{"compound": "Na3Ca2UO6", "space_group": "C2/m", "method": "r2SCAN+U", "average atomic basin volume of sodium from Bader analysis [Å^3]": 8.6, "average atomic basin volume of calcium from Bader analysis [Å^3]": 11.7, "average atomic basin volume of uranium from Bader analysis [Å^3]": 15.5, "average atomic basin volume of oxygen from Bader analysis [Å^3]": 16.9}
{"compound": "Na2LiAgCl4", "space_group": "Imma", "method": "r²SCAN", "Li–Cl nearest-neighbor distance [angstrom]": 2.66, "Na–Cl nearest-neighbor distance [angstrom]": 2.74, "Ag–Cl nearest-neighbor distance [angstrom]": 2.75}
{"compound": "AgHg(SO4)2", "space_group": "C2/m", "method": "r2SCAN shifted to the HSE06 gap", "theoretical blueshift of the absorption onset from the bandgap [eV]": 0.10, "direct absorption edge (α = 10 μm⁻¹) [eV]": 1.80, "linear absorption coefficient (direct transitions, 589 nm) [per μm]": 11, "ideal solar cell efficiency for a 0.5 μm thick absorber with direct absorption only [%]": 25.5}
{"compound": "Ti5Pt2C3", "space_group": "R-3m", "method": "r²SCAN", "density of states at the Fermi energy including spin-orbit interaction [per eV per atom]": 0.63, "cohesive energy with SOC [eV per atom]": 6.57}
{"compound": "CaScNi10", "space_group": "Pmmm", "method": "r²SCAN", "shortest Ni–Ni distance [angstrom]": 2.36, "Sc–Ni nearest-neighbor distance [angstrom]": 2.68, "Ca–Ni nearest-neighbor distance [angstrom]": 2.81}
{"compound": "Al2SiO4F2", "space_group": "Pnma", "measured": "refractive index 1.62 (topaz, at 589 nm, mean index), size of the birefringence 0.008 (topaz, single crystal, at 589 nm, pale pink gem, some OH for F)", "method": "r2SCAN shifted to the HSE06 gap", "long-wavelength refractive index": 1.58, "electronic dielectric constant": 2.49, "RI at 589 nm": 1.59, "optical anisotropy Δn in the long-wavelength limit": 0.014, "optical birefringence at 589 nm": 0.014, "Abbe no.": 110}
{"compound": "CoAuSb2", "space_group": "P-3m1", "method": "r²SCAN", "bare conduction-electron plasma energy Ep [eV]": 5.35, "minimum Drude plasma frequency over polarization directions [eV]": 4.11, "ħω of the lowest plasmon [eV]": 15.98, "Q_LSP (−ε′/ε″) at 633 nm": 0.11, "αs (opaque sample) [%]": 40, "visible light transmittance of a 10 nm film [%]": 24}
{"compound": "LaPtIn4", "space_group": "Cmcm", "method": "r²SCAN", "abs. cross section per particle volume (small sphere in water, 400–700 nm) [μm²/μm³]": 15, "abs. cross section per particle volume (small sphere in water, 700–1350 nm) [μm²/μm³]": 4.3}
{"compound": "Rh5ZnIn4", "space_group": "P4/mmm", "method": "r²SCAN", "ρλ along the worst axis [×10⁻¹⁶ Ω m²]": 26.3}
{"compound": "iron thioaluminate (FeAl2S4)", "space_group": "I-42m", "method": "r2SCAN shifted to the HSE06 gap", "long-wavelength refractive index": 2.08, "electronic dielectric constant": 4.34, "RI at 589 nm": 2.14, "optical anisotropy Δn in the long-wavelength limit": 0.031, "optical birefringence at 589 nm": 0.034, "Abbe no.": 27}
{"compound": "WIr2Zn", "space_group": "P4/mmm", "method": "r²SCAN", "R at λ = 450 nm [%]": 58, "R at λ = 550 nm [%]": 61, "R at λ = 633 nm [%]": 58, "R at λ = 650 nm [%]": 56}
{"compound": "MnInHfS3", "space_group": "Cmcm", "method": "r²SCAN", "G-modulus [GPa]": 25.5, "Young's modulus E [GPa]": 64.0, "transverse contraction ratio": 0.25, "density [g/cc]": 5.88, "inverse volume compressibility [GPa]": 37.6, "AU": 3.1}
{"compound": "(C6H8N4)Cl2", "space_group": "C2/m", "method": "r2SCAN+rVV10", "electron band mass [m₀]": 2.30}
{"compound": "high-pressure spodumene (LiAlSi2O6)", "method": "HSE06", "theoretical band gap [eV]": 7.55}
{"compound": "Zn(H2SO4)2(HSO4)2", "space_group": "P21/c", "method": "HSE06", "theoretical min. direct gap [eV]": 7.88, "theoretical band gap in the presence of spin-orbit coupling [eV]": 7.75}
{"compound": "HfTiRh2", "space_group": "P4/mmm", "method": "r²SCAN", "logarithmic volume derivative of the magnetic moment": 20.4, "inverse volume compressibility [GPa]": 193}